* Zr2ON2 (#12), Zr-site vanadium: the study of a defect (r²SCAN, against HSE06's band edges) defect formation enthalpy at mid-gap EF under the growth conditions most favourable to the defect 0.61 eV
* MgZnTe2 (P-4m2), N on Te's site: the study of a defect (r²SCAN+rVV10, against HSE06's band edges, with one trapped carrier's self-interaction removed) defect formation enthalpy at mid-gap EF under the growth conditions most favourable to the defect 1.57 eV
* cassiterite (SnO2), Bi_Sn: the study of a defect (r²SCAN, against HSE06's band edges) defect formation enthalpy at mid-gap EF under the growth conditions most favourable to the defect 0.75 eV
* Cu2CdGeTe2Se2 (C2), interstitial Al: the study of a defect (r²SCAN+rVV10, against HSE06's band edges) defect formation enthalpy at mid-gap EF under the growth conditions most favourable to the defect 2.78 eV, interstitial E_f at EF = Eg/2 (elemental chemical potential) 0.92 eV
* Ga7Te10 (#155), Ge_Te: the study of a defect (r²SCAN+rVV10, against HSE06's band edges) defect formation enthalpy at mid-gap EF under the growth conditions most favourable to the defect 0.84 eV
* Cd7ZnTe8 (F-43m), interstitial Co: the study of a defect (r²SCAN+rVV10, against HSE06's band edges) defect formation enthalpy at mid-gap EF under the growth conditions most favourable to the defect 1.85 eV, interstitial E_f at EF = Eg/2 (elemental chemical potential) 1.85 eV
* Mg4Bi2O9 (#165), Ti_Bi: the study of a defect (r²SCAN, against HSE06's band edges) defect formation enthalpy at mid-gap EF under the growth conditions most favourable to the defect 1.51 eV
* β-TaON, Co_i: the study of a defect (r²SCAN, against HSE06's band edges) defect formation enthalpy at mid-gap EF under the growth conditions most favourable to the defect 1.95 eV, interstitial E_f at EF = Eg/2 (elemental chemical potential) 1.95 eV